Calculated properties

## BSF [Amm2], neutral Li interstitial, 24-atom cell, from the pure elements
rVV10 results
formation energy: -0.5 eV